DFT results

Sr3Hf2SnO9 (P4/mmm), at 7.5 GPa by r2SCAN → CBM effective mass 0.45 m₀
HfS₂ (P3̄m1, no. 164), in the unit cell of HfSe₂ by rev-vdW-DF2 → hole effective mass (harmonic mean over directions) 0.932 m₀
Ga2ScAlO6 (R-3) by MACE-MPA-0 (machine-learned potential) → bulk modulus B 162 GPa
Ge₂SiN₄ (Cc, no. 9) by PBEsol → CBM effective mass 0.30 m₀
YNbO4 (P2/c) by PBEsol → formation energy -3.3 eV atom⁻¹
Mg₄CdS₃Se₂ (R3m, no. 160) by r2SCAN → hole effective mass (harmonic mean over directions) 0.681 m₀
tetragonal PbTiO3 (P4mm), +1.6% biaxial strain in the (001) plane by LDA → computed E_gap 1.6 eV
TaScCl₈ (P2, no. 3), applied [010]–[100] shear of +4.5% by PBE → computed E_gap 2.0 eV
HfTiO4 (Pc) by PBEsol → hole effective mass (harmonic mean over directions) 1.152 m₀
BeSc2P2S (P-6m2) by PBE → formation energy -0.9 eV atom⁻¹
TaHfC₂ (R3̄m, no. 166) by PBEsol → V/N 12 Å³ per atom
In4Al2P3As3 (Pmm2) by PET-OMAD-S (machine-learned potential) → formation energy -0.3 eV atom⁻¹